Relaxed structures from a DFT study of these cases:
- an N dangling bond (backed by three Ga) with added F near the interface of SiO2 on the polar faces of GaN
- an N dangling bond (backed by three Ga) near the interface of SiO2 on the polar faces of GaN

They can include metastable forms and reference structures, such as a clean host or a free molecule. Learned potentials proposed many of the starting structures, and made any amorphous part.

A periodic cell (FGa79H5N75O73Si33, charge +1, net moment 1 μB), relaxed in r2SCAN:
266
Lattice="11.4786 0 0 -0.4415 11.4701 0 0.483 -0.349 25.1699" pbc="T T T"
N 2.313 8.851 0.417
N 8.48 7.226 0.514
N 4.614 11.12 0.586
N 9.39 4.201 0.684
N 6.273 4.952 0.724
N 3.266 5.723 0.701
N 0.145 6.473 0.699
N 5.427 8.038 0.671
N 1.89 0.443 0.81
N 7.203 1.949 0.848
N 10.708 9.561 0.834
N 7.735 10.375 0.843
N 10.329 1.195 0.888
N 1.013 3.48 0.871
N 4.027 2.73 1.013
Ga 4.079 9.36 1.219
Ga 3.704 0.832 1.337
Ga 8.054 5.46 1.298
Ga 1.902 7.069 1.254
Ga 10.283 7.735 1.262
Ga 7.215 8.575 1.337
Ga 1.027 10.075 1.326
Ga 6.77 0.135 1.378
Ga 8.991 2.442 1.424
Ga 5.889 3.221 1.417
Ga 11.124 4.747 1.377
Ga 5.002 6.25 1.4
Ga 0.58 1.703 1.491
Ga 2.703 4.073 1.537
Ga 9.467 10.9 1.501
N 1.907 7.056 3.235
N 10.259 7.779 3.242
N 4.095 9.33 3.209
N 6.754 0.137 3.328
N 3.68 0.905 3.304
N 5.851 3.206 3.348
N 11.145 4.733 3.324
N 8.062 5.507 3.258
N 4.988 6.276 3.319
N 7.196 8.55 3.278
N 1.026 10.079 3.277
N 0.588 1.686 3.409
N 8.952 2.45 3.369
N 2.754 4.009 3.431
N 9.423 10.856 3.416
Ga 0.127 6.531 3.915
Ga 8.513 7.275 3.948
Ga 5.422 8.07 3.937
Ga 2.352 8.826 3.934
Ga 1.911 0.386 3.97
Ga 10.289 1.18 4.027
Ga 7.181 1.922 3.985
Ga 4.086 2.693 4
Ga 0.983 3.477 4.025
Ga 9.376 4.247 3.973
Ga 6.311 5 3.971
Ga 3.22 5.803 3.985
Ga 10.745 9.548 3.954
Ga 7.639 10.334 3.975
Ga 4.549 11.094 3.957
N 1.897 0.388 5.915
N 7.169 1.929 5.92
N 4.082 2.699 5.94
N 0.993 3.465 5.942
N 9.371 4.25 5.913
N 6.303 5.003 5.912
N 3.232 5.776 5.913
N 0.131 6.527 5.879
N 8.506 7.283 5.9
N 5.429 8.059 5.896
N 2.353 8.834 5.889
N 10.749 9.562 5.9
N 7.635 10.333 5.923
N 4.545 11.098 5.912
N 10.286 1.171 5.966
Ga 8.935 2.457 6.54
Ga 11.146 4.738 6.546
Ga 1.906 7.048 6.522
Ga 10.273 7.796 6.546
Ga 6.755 0.141 6.567
Ga 3.653 0.899 6.561
Ga 0.593 1.674 6.58
Ga 5.858 3.222 6.563
Ga 2.751 3.999 6.563
Ga 8.052 5.513 6.596
Ga 4.991 6.279 6.583
Ga 7.19 8.556 6.579
Ga 4.114 9.319 6.579
Ga 1.017 10.086 6.582
Ga 9.415 10.826 6.552
N 1.929 7.048 8.441
N 6.763 0.141 8.52
N 3.643 0.903 8.507
N 0.606 1.668 8.529
N 8.918 2.453 8.464
N 5.844 3.229 8.503
N 2.719 4.01 8.499
N 11.14 4.716 8.482
N 4.992 6.274 8.539
N 10.263 7.798 8.493
N 7.198 8.559 8.537
N 4.128 9.317 8.545
N 9.434 10.812 8.496
N 8.031 5.509 8.555
N 1.017 10.093 8.554
Ga 10.266 1.174 9.025
Ga 0.159 6.522 9.013
Ga 7.162 1.948 9.141
Ga 4.05 2.729 9.074
Ga 9.37 4.22 9.139
Ga 4.545 11.133 9.134
Ga 1.908 0.397 9.239
Ga 0.976 3.46 9.197
Ga 6.264 4.984 9.249
Ga 3.216 5.773 9.186
Ga 8.511 7.284 9.206
Ga 5.461 8.029 9.216
Ga 2.337 8.797 9.152
Ga 10.746 9.544 9.215
Ga 7.673 10.344 9.175
N 10.229 1.185 10.9
N 0.224 6.522 10.875
N 3.985 2.759 10.954
N 7.122 1.956 11.086
N 9.354 4.205 11.075
N 3.226 5.765 11.106
N 2.374 8.798 11.097
N 7.737 10.367 11.12
N 4.533 11.152 11.112
N 0.899 3.43 11.217
N 8.508 7.269 11.18
N 5.483 8.051 11.232
N 10.788 9.486 11.249
N 1.927 0.406 11.291
N 6.215 4.954 11.256
Ga 4.128 9.342 11.496
Ga 11.104 4.843 11.614
Ga 6.798 0.159 11.711
Ga 0.43 1.572 11.714
Ga 8.918 2.416 11.678
Ga 5.717 3.118 11.736
Ga 10.348 7.594 11.681
Ga 9.535 10.907 11.689
Ga 3.747 1.048 11.754
Ga 2.717 4 11.803
Ga 8.015 5.45 11.777
Ga 1.895 6.998 11.796
Ga 7.27 8.617 11.895
Ga 1.092 10.032 11.919
Ga 4.913 6.265 11.966
O 10.625 6.045 13.062
O 10.952 0.321 13.193
O 4.872 2.038 13.214
H 2.733 3.94 13.328
H 1.683 6.925 13.304
O 6.634 -0.17 13.45
O 8.927 1.982 13.438
O 8.175 5.311 13.566
O 7.402 8.934 13.688
O 1.461 9.754 13.661
O 4.808 6.36 13.791
Si 9.599 5.577 14.249
Si 9.815 0.923 14.263
Si 7.065 10.351 14.411
Si 4.952 2.418 14.82
O 8.489 11.116 14.759
O 6.056 3.626 14.877
O 3.181 8.077 14.902
Si 2.383 9.484 14.938
O 10.132 4.239 14.957
O 3.532 10.645 14.958
Si 3.943 6.667 15.123
O 3.507 2.911 15.35
O 2.824 5.487 15.336
O 9.625 6.82 15.288
O 10.58 1.675 15.473
O 0.978 3.505 15.681
O 6.088 10.23 15.716
O 5.424 1.192 15.752
Si 10.891 3.203 15.933
Si 2.488 4.024 15.939
O 7.376 5.819 16.045
Si 4.725 11.072 15.976
Si 6.776 4.295 16.17
O 1.522 9.541 16.292
Si 8.517 6.931 16.447
O 4.8 6.783 16.537
O 7.898 3.27 16.71
O 8.157 8.504 16.654
O 10.474 9.841 16.842
O 5.62 4.431 17.307
O 10.351 3.354 17.472
O 2.604 4.112 17.531
Si 0.468 9.555 17.484
Si 8.993 9.634 17.478
O 4.205 10.794 17.488
O 8.089 10.963 17.673
Si 5.279 5.929 17.853
O 9.119 6.472 17.88
Si 8.824 3.192 18.047
O 0.51 8.133 18.281
O 0.881 10.746 18.521
O 6.605 6.42 18.698
O 8.589 1.807 18.831
Si 2.751 4.877 18.925
O 4.068 5.824 18.917
Si 4.856 -0.152 19.001
Si 7.989 0.318 18.976
O 9.344 9.175 19.003
O 6.394 0.315 19.113
O 8.357 4.35 19.093
Si 8.139 5.958 19.067
O 1.474 5.816 19.244
O 3.956 1.18 19.26
Si 0.984 7.314 19.595
Si 1.134 -0.137 20.019
O 2.91 3.67 19.978
O 4.015 10.109 20.041
O 1.529 1.43 20.136
Si 3.015 2.089 20.22
O 2.233 8.108 20.258
Si 9.382 10.088 20.346
O 8.098 11.06 20.327
O 8.6 6.59 20.48
O 10.651 11.079 20.475
O 11.226 7.159 20.649
Si 2.835 9.439 20.943
O 1.667 10.558 21.058
Si 9.766 7.368 21.291
O 9.43 8.944 21.476
O 3.695 2.04 21.694
O 5.646 0.138 22.207
O 3.226 9.035 22.489
Si 4.711 1.349 22.684
O 9.705 6.784 22.837
O 5.92 2.264 23.336
O 5.046 4.5 23.373
O 1.209 7.533 23.438
O 5.715 8.96 23.363
O 11.14 4.532 23.513
O 9.795 2.212 23.625
O 8.475 4.454 23.552
O 2.405 4.935 23.554
O 1.172 1.167 23.707
O 7.007 6.544 23.669
O 7.79 -0.233 23.823
O 3.773 0.527 23.775
O 4.322 6.864 23.777
O 8.274 8.646 23.833
Si 2.263 8.674 23.767
O 9.918 10.647 23.809
Ga 5.606 10.7 23.762
Ga 6.736 4.457 23.944
Ga 0.841 5.82 23.915
O 1.434 10.079 23.903
Si 9.854 3.754 24.034
Si 8.588 7.084 23.955
Ga 10.893 0.883 24.085
Si 3.843 5.322 24.067
Si 5.744 7.579 24.082
Si 2.273 0.142 24.217
Si 8.455 10.183 24.246
F 4.06 2.726 24.818
H 7.714 1.543 24.993
H 1.556 3.1 25.018
H 11.149 9.342 24.988

A periodic cell (FGa79H5N75O73Si33, charge +1, net moment 1 μB), relaxed in r2SCAN:
266
Lattice="11.4786 0 0 -0.4415 11.4701 0 0.483 -0.349 25.1699" pbc="T T T"
F 3.526 3.212 0.102
N 2.283 8.889 0.427
N 8.444 7.208 0.496
N 4.623 11.048 0.577
N 9.322 4.187 0.684
N 6.213 4.9 0.71
N 3.199 5.824 0.681
N 0.093 6.493 0.698
N 5.411 8.006 0.654
N 1.86 0.458 0.829
N 0.908 3.496 0.836
N 10.684 9.562 0.819
N 7.726 10.352 0.834
N 10.322 1.186 0.889
N 7.229 1.901 0.88
N 4.355 2.433 0.92
Ga 1.835 7.145 1.244
Ga 4.076 9.307 1.212
Ga 3.683 0.672 1.338
Ga 7.986 5.459 1.254
Ga 10.225 7.744 1.25
Ga 7.192 8.554 1.314
Ga 0.987 10.088 1.32
Ga 6.763 0.094 1.375
Ga 8.998 2.423 1.431
Ga 11.021 4.777 1.356
Ga 4.982 6.225 1.365
Ga 0.554 1.707 1.499
Ga 6.024 3.226 1.516
Ga 2.464 4.302 1.489
Ga 9.446 10.894 1.494
N 8.041 5.497 3.241
N 1.881 7.046 3.229
N 10.235 7.776 3.236
N 4.08 9.308 3.209
N 6.743 0.117 3.332
N 3.669 0.87 3.297
N 2.756 3.983 3.316
N 11.129 4.729 3.308
N 4.976 6.259 3.3
N 7.178 8.537 3.266
N 1.007 10.069 3.274
N 0.576 1.678 3.411
N 8.946 2.437 3.378
N 5.867 3.191 3.407
N 9.409 10.848 3.413
Ga 0.102 6.529 3.908
Ga 8.492 7.263 3.937
Ga 5.409 8.053 3.927
Ga 2.336 8.817 3.932
Ga 1.894 0.37 3.971
Ga 10.277 1.167 4.031
Ga 7.19 1.887 4.01
Ga 4.081 2.664 3.959
Ga 0.967 3.467 4.003
Ga 9.355 4.241 3.966
Ga 6.304 5.005 3.985
Ga 3.216 5.796 3.958
Ga 10.726 9.539 3.953
Ga 7.628 10.312 3.972
Ga 4.546 11.065 3.962
N 1.887 0.377 5.912
N 7.164 1.911 5.935
N 4.065 2.69 5.906
N 0.99 3.461 5.917
N 9.36 4.242 5.908
N 6.293 4.997 5.919
N 3.219 5.758 5.884
N 0.117 6.52 5.87
N 8.494 7.273 5.894
N 5.416 8.046 5.89
N 2.341 8.824 5.886
N 10.739 9.553 5.898
N 7.626 10.319 5.921
N 4.537 11.085 5.914
N 10.278 1.161 5.967
Ga 8.93 2.449 6.543
Ga 11.137 4.731 6.535
Ga 1.895 7.036 6.508
Ga 10.259 7.788 6.542
Ga 6.747 0.123 6.574
Ga 3.644 0.891 6.553
Ga 0.587 1.667 6.572
Ga 5.845 3.21 6.551
Ga 2.745 3.987 6.555
Ga 8.044 5.506 6.597
Ga 4.977 6.27 6.579
Ga 7.179 8.543 6.577
Ga 4.103 9.306 6.578
Ga 1.006 10.075 6.582
Ga 9.406 10.814 6.553
N 1.924 7.038 8.428
N 6.757 0.13 8.524
N 3.639 0.896 8.498
N 0.601 1.662 8.519
N 8.913 2.446 8.463
N 5.835 3.22 8.492
N 2.714 4.001 8.488
N 11.136 4.707 8.47
N 4.982 6.266 8.533
N 10.256 7.791 8.489
N 7.19 8.55 8.535
N 4.121 9.309 8.543
N 9.428 10.803 8.496
N 8.025 5.502 8.553
N 1.011 10.085 8.551
Ga 10.262 1.166 9.022
Ga 0.153 6.514 9.003
Ga 7.156 1.941 9.137
Ga 4.044 2.72 9.072
Ga 9.366 4.213 9.135
Ga 2.33 8.788 9.149
Ga 4.538 11.125 9.135
Ga 1.903 0.391 9.236
Ga 0.971 3.452 9.193
Ga 6.257 4.975 9.243
Ga 3.208 5.764 9.182
Ga 8.505 7.277 9.207
Ga 5.454 8.022 9.216
Ga 10.742 9.535 9.217
Ga 7.668 10.334 9.178
N 10.228 1.178 10.895
N 0.223 6.516 10.864
N 3.983 2.754 10.951
N 7.12 1.951 11.082
N 9.353 4.201 11.068
N 3.222 5.759 11.101
N 2.37 8.793 11.093
N 7.736 10.361 11.121
N 4.53 11.145 11.115
N 0.897 3.423 11.209
N 6.213 4.948 11.249
N 8.505 7.265 11.179
N 5.48 8.046 11.231
N 1.926 0.402 11.283
N 10.788 9.481 11.254
Ga 4.123 9.335 11.498
Ga 11.103 4.838 11.607
Ga 6.797 0.155 11.712
Ga 0.427 1.565 11.718
Ga 8.918 2.411 11.671
Ga 5.716 3.114 11.736
Ga 10.347 7.586 11.679
Ga 9.534 10.903 11.688
Ga 3.745 1.045 11.753
Ga 2.713 3.994 11.801
Ga 8.013 5.444 11.774
Ga 1.89 6.993 11.791
Ga 7.267 8.613 11.9
Ga 1.094 10.03 11.925
Ga 4.911 6.259 11.962
O 10.629 6.044 13.05
O 10.971 0.335 13.185
O 4.883 2.047 13.211
H 2.724 3.937 13.325
H 1.675 6.929 13.299
O 8.941 1.99 13.433
O 6.649 -0.161 13.452
O 8.184 5.305 13.562
O 7.401 8.938 13.692
O 1.492 9.786 13.667
O 4.814 6.35 13.784
Si 9.608 5.579 14.244
Si 9.832 0.933 14.259
Si 7.079 10.361 14.416
O 8.513 11.119 14.744
Si 4.971 2.436 14.817
O 6.077 3.644 14.864
O 3.203 8.089 14.873
Si 2.414 9.501 14.945
O 10.151 4.247 14.953
O 3.564 10.658 14.973
Si 3.954 6.676 15.116
O 3.525 2.929 15.341
O 2.831 5.501 15.339
O 9.642 6.833 15.268
O 10.596 1.685 15.467
O 5.45 1.215 15.749
O 0.996 3.515 15.686
O 6.117 10.255 15.731
Si 10.908 3.212 15.934
Si 2.506 4.035 15.945
O 7.396 5.843 16.031
Si 4.752 11.098 15.993
Si 6.796 4.318 16.158
O 1.569 9.542 16.309
Si 8.543 6.951 16.436
O 4.815 6.803 16.524
O 7.917 3.293 16.703
O 8.211 8.53 16.652
O 10.534 9.865 16.859
O 5.637 4.454 17.291
O 10.366 3.364 17.47
O 2.632 4.112 17.535
Si 0.527 9.591 17.514
Si 9.052 9.651 17.487
O 4.235 10.838 17.505
O 8.151 10.982 17.679
Si 5.296 5.95 17.842
O 9.145 6.479 17.863
Si 8.836 3.209 18.045
O 0.561 8.178 18.33
O 0.945 10.805 18.527
O 6.628 6.445 18.675
O 8.601 1.827 18.831
Si 2.783 4.877 18.931
O 4.089 5.841 18.906
Si 4.907 -0.163 19.037
Si 8.043 0.322 18.989
O 9.4 9.192 19.011
O 6.453 0.275 19.139
O 8.371 4.371 19.087
Si 8.158 5.98 19.052
O 1.498 5.812 19.237
O 4.036 1.174 19.346
Si 1.022 7.309 19.619
Si 1.215 -0.111 20.046
O 2.968 3.68 19.986
O 4.059 10.052 20.014
O 1.646 1.437 20.256
Si 3.134 2.116 20.316
O 2.28 8.067 20.3
O 8.177 11.083 20.339
Si 9.458 10.105 20.355
O 8.618 6.628 20.454
O 10.723 11.102 20.482
O 11.257 7.13 20.666
Si 2.891 9.416 20.949
O 1.719 10.526 21.059
Si 9.79 7.368 21.289
O 9.506 8.955 21.48
O 3.888 2.185 21.753
O 5.465 0.09 22.256
O 3.256 9.027 22.502
Si 4.828 1.446 22.815
O 9.68 6.75 22.82
O 5.772 8.95 23.343
O 4.949 4.572 23.41
O 11.054 4.562 23.544
O 1.157 7.609 23.473
O 5.995 2.24 23.642
O 9.767 2.208 23.614
O 8.343 4.391 23.597
O 2.321 5.013 23.565
O 6.982 6.562 23.63
O 1.145 1.215 23.729
Ga 5.625 10.684 23.706
O 7.801 -0.239 23.813
O 4.252 6.962 23.776
O 8.332 8.64 23.819
Si 2.267 8.712 23.763
O 9.928 10.651 23.816
O 3.749 0.806 23.923
Ga 6.581 4.013 23.919
Ga 0.747 5.882 23.896
Si 8.534 7.056 23.918
O 1.508 10.159 23.882
Si 9.766 3.752 24.022
Si 3.775 5.422 24.026
Si 5.742 7.561 24.044
Ga 10.872 0.891 24.076
Si 2.287 0.227 24.226
Si 8.461 10.171 24.233
H 7.674 1.527 25.023
H 1.434 3.106 24.982
H 11.119 9.344 24.972

A periodic cell (FGa79H5N75O73Si33, charge +3, net moment 1 μB), relaxed in r2SCAN:
266
Lattice="11.4786 0 0 -0.4415 11.4701 0 0.483 -0.349 25.1699" pbc="T T T"
N 2.329 8.85 0.409
N 8.501 7.227 0.511
N 4.631 11.126 0.577
N 9.411 4.205 0.684
N 6.292 4.96 0.722
N 3.284 5.727 0.699
N 0.165 6.476 0.701
N 5.445 8.043 0.665
N 1.909 0.449 0.802
N 7.221 1.956 0.841
N 10.726 9.566 0.831
N 7.754 10.38 0.841
N 10.347 1.2 0.883
N 1.033 3.486 0.869
N 4.048 2.736 1.011
Ga 1.922 7.072 1.245
Ga 4.096 9.366 1.202
Ga 3.723 0.839 1.322
Ga 8.073 5.464 1.289
Ga 10.302 7.739 1.252
Ga 7.235 8.58 1.323
Ga 1.046 10.08 1.311
Ga 6.788 0.142 1.362
Ga 9.009 2.447 1.413
Ga 5.908 3.228 1.407
Ga 11.143 4.751 1.372
Ga 5.02 6.256 1.391
Ga 0.597 1.709 1.478
Ga 2.723 4.077 1.531
Ga 9.486 10.907 1.491
N 1.926 7.065 3.237
N 10.28 7.787 3.242
N 4.113 9.34 3.204
N 6.774 0.148 3.321
N 3.698 0.916 3.297
N 5.871 3.216 3.344
N 11.164 4.743 3.327
N 8.081 5.515 3.256
N 5.006 6.285 3.317
N 7.216 8.558 3.271
N 1.046 10.088 3.273
N 0.606 1.697 3.403
N 8.971 2.46 3.366
N 2.774 4.019 3.432
N 9.442 10.866 3.412
Ga 1.93 0.399 3.949
Ga 0.147 6.54 3.904
Ga 8.532 7.283 3.932
Ga 5.442 8.081 3.915
Ga 2.371 8.835 3.919
Ga 10.763 9.558 3.935
Ga 4.569 11.106 3.935
Ga 10.308 1.191 4.011
Ga 7.201 1.933 3.969
Ga 4.108 2.703 3.983
Ga 1.001 3.486 4.011
Ga 9.394 4.255 3.962
Ga 6.332 5.008 3.955
Ga 3.238 5.813 3.974
Ga 7.658 10.344 3.955
N 1.915 0.406 5.906
N 7.189 1.945 5.915
N 4.104 2.713 5.936
N 1.01 3.478 5.941
N 9.39 4.263 5.914
N 6.324 5.015 5.908
N 3.249 5.792 5.92
N 0.152 6.54 5.888
N 8.525 7.294 5.897
N 5.451 8.071 5.888
N 2.37 8.846 5.894
N 10.764 9.576 5.893
N 7.654 10.347 5.913
N 4.566 11.116 5.902
N 10.304 1.186 5.962
Ga 6.778 0.157 6.542
Ga 3.672 0.914 6.535
Ga 8.954 2.469 6.526
Ga 5.881 3.235 6.547
Ga 2.77 4.006 6.535
Ga 11.162 4.748 6.529
Ga 1.923 7.062 6.51
Ga 10.288 7.811 6.521
Ga 4.141 9.338 6.541
Ga 1.03 10.108 6.546
Ga 9.431 10.843 6.53
Ga 0.609 1.688 6.561
Ga 8.071 5.524 6.58
Ga 5.017 6.293 6.553
Ga 7.214 8.572 6.554
N 6.789 0.161 8.506
N 3.659 0.921 8.495
N 0.623 1.689 8.528
N 8.938 2.47 8.463
N 5.865 3.248 8.503
N 2.737 4.02 8.49
N 11.156 4.733 8.488
N 5.019 6.289 8.532
N 1.944 7.067 8.473
N 10.278 7.816 8.488
N 7.221 8.576 8.527
N 4.16 9.342 8.526
N 1.027 10.122 8.539
N 9.452 10.832 8.488
N 8.051 5.522 8.557
Ga 10.283 1.191 9.013
Ga 4.073 2.74 9.05
Ga 0.146 6.534 8.975
Ga 7.184 1.962 9.126
Ga 9.385 4.23 9.131
Ga 3.261 5.762 9.117
Ga 2.372 8.863 9.064
Ga 4.575 11.163 9.097
Ga 1.925 0.423 9.209
Ga 0.994 3.476 9.18
Ga 6.289 4.999 9.235
Ga 8.526 7.298 9.185
Ga 5.487 8.051 9.179
Ga 10.756 9.565 9.184
Ga 7.691 10.363 9.154
N 10.251 1.204 10.897
N 3.999 2.784 10.938
N 0.216 6.542 10.889
N 7.137 1.973 11.084
N 9.373 4.221 11.081
N 3.251 5.777 11.111
N 2.408 8.864 11.07
N 7.755 10.384 11.11
N 4.554 11.185 11.079
N 0.921 3.454 11.222
N 8.528 7.276 11.169
N 5.504 8.073 11.209
N 10.801 9.499 11.235
N 1.945 0.421 11.306
N 6.214 4.986 11.286
Ga 1.94 7.066 11.341
Ga 4.187 9.39 11.468
Ga 11.112 4.84 11.642
Ga 6.818 0.177 11.711
Ga 3.769 1.067 11.722
Ga 0.445 1.593 11.699
Ga 8.933 2.425 11.675
Ga 5.732 3.131 11.718
Ga 10.337 7.634 11.691
Ga 9.543 10.925 11.675
Ga 2.732 3.987 11.8
Ga 8.033 5.464 11.773
Ga 4.939 6.328 11.945
Ga 7.298 8.633 11.868
Ga 1.077 10.066 11.888
O 10.698 6.059 13.102
O 10.952 0.292 13.198
O 4.875 2.013 13.189
H 2.808 3.987 13.323
O 8.904 1.939 13.424
O 6.147 11.187 13.419
O 8.214 5.325 13.56
O 1.462 9.52 13.603
O 7.432 8.87 13.671
O 4.562 6.695 13.756
Si 9.795 0.884 14.255
Si 9.632 5.568 14.263
Si 7.064 10.282 14.387
O 8.461 11.08 14.736
Si 4.94 2.345 14.8
O 6.005 3.59 14.898
O 10.153 4.21 14.945
O 3.596 10.369 14.92
Si 2.237 9.528 14.978
Si 3.905 6.543 15.195
O 2.839 5.337 15.312
O 9.63 6.786 15.329
O 2.706 7.852 15.335
O 3.479 2.78 15.351
O 10.537 1.63 15.479
O 5.389 1.071 15.672
O 0.96 3.413 15.702
O 6.098 10.132 15.701
Si 10.857 3.151 15.943
Si 2.473 3.878 15.969
O 7.353 5.769 16.044
H 2.065 7.547 16.003
Si 4.74 10.961 15.964
Si 6.759 4.244 16.191
O 1.376 9.778 16.277
Si 8.495 6.88 16.469
O 4.767 6.725 16.556
O 7.874 3.212 16.712
O 8.102 8.442 16.682
O 10.362 9.848 16.816
O 5.594 4.386 17.32
O 10.32 3.319 17.475
O 2.611 4.061 17.54
Si 0.335 9.632 17.509
Si 8.899 9.61 17.493
O 4.163 10.747 17.457
O 7.957 10.909 17.675
Si 5.265 5.865 17.904
O 9.098 6.418 17.897
Si 8.796 3.139 18.06
O 0.538 8.146 18.163
O 0.722 10.781 18.572
O 6.588 6.375 18.714
O 8.566 1.75 18.827
Si 2.699 4.851 18.936
O 4.031 5.784 18.93
Si 4.771 -0.14 18.974
Si 7.898 0.29 18.981
O 9.338 9.197 19.006
O 6.301 0.357 19.085
O 8.319 4.298 19.097
O 1.432 5.833 19.144
Si 8.125 5.907 19.092
O 3.834 1.176 19.181
Si 0.951 7.331 19.529
O 2.809 3.66 20
O 3.935 10.133 20.017
Si 1.031 -0.13 20.096
O 1.466 1.421 20.213
Si 2.957 2.073 20.224
O 2.202 8.109 20.193
O 7.987 11.011 20.323
Si 9.306 10.089 20.373
O 8.584 6.547 20.493
O 11.182 7.203 20.563
O 10.547 11.108 20.554
Si 2.781 9.429 20.93
O 1.58 10.511 21.068
Si 9.744 7.361 21.282
O 9.36 8.923 21.472
O 3.732 2.019 21.641
O 5.661 0.125 22.19
O 3.209 9.009 22.452
Si 4.732 1.341 22.661
O 9.725 6.786 22.826
O 5.934 2.268 23.307
O 5.065 4.499 23.367
O 1.209 7.531 23.433
O 5.715 8.961 23.351
O 11.16 4.531 23.509
O 9.801 2.215 23.626
O 8.498 4.473 23.558
O 2.423 4.933 23.551
O 1.182 1.165 23.696
O 7.022 6.545 23.66
Ga 5.629 10.702 23.749
O 7.811 -0.234 23.816
O 3.782 0.54 23.753
O 4.336 6.864 23.772
O 8.285 8.641 23.842
Si 2.27 8.667 23.758
O 9.937 10.642 23.804
Ga 6.754 4.47 23.938
Ga 0.86 5.816 23.916
O 1.458 10.08 23.9
Si 9.873 3.757 24.031
Si 8.606 7.077 23.95
Ga 10.903 0.883 24.074
Si 3.861 5.322 24.062
Si 5.758 7.581 24.073
Si 2.288 0.147 24.208
Si 8.473 10.181 24.244
F 4.088 2.73 24.816
H 7.735 1.554 24.986
H 1.576 3.111 25.016
H 11.164 9.347 24.985
